Simulation summary

HfO2 (space group Pca21), vacancy of O, on the O site with 4 Hf neighbours at a mean 2.18 Å, net spin 0 μB at charge 0 and 1 μB at charge -1; HISS (remark: such values missed their lab check); emission width at 0 K (hole capture at charge -1) 0.49 eV